Calculated properties

crystal & symmetry & method & remark & ΔH$_{f}$ [eV atom⁻¹] \\
\hline
Ti5In & P4/mmm & DFT-LDA & - & -0.1 \\
V$_{4}$GaSiN$_{2}$ & P$\bar{6}$m2, No. 187 & DFT-LDA & doubtful: it includes the strain energy of another functional's geometry & -1.0 \\
MgZrO$_{3}$ & R$\bar{3}$, No. 148 & r2SCAN meta-GGA & - & -3.4 \\
BeZnSi$_{2}$Sb$_{2}$P$_{2}$ & C2, No. 5 & PET-OMat-S (machine-learned potential) & - & -0.1 \\
Ag2CuSn & Pmmm & PET-OMat-S (machine-learned potential) & - & 0.1 \\
K$_{2}$PtF$_{4}$Cl$_{2}$ & I4/mmm, No. 139 & PET-MAD-S 1.6 (machine-learned potential) & - & -2.1 \\
Nb$_{3}$TiC$_{2}$Ge$_{2}$ & P3m1, No. 156 & r2SCAN meta-GGA & - & -0.7 \\
CuAgZnSiSTe3 & P1 & PBEsol+D3(BJ) & doubtful: it includes the strain energy of another functional's geometry & -0.1 \\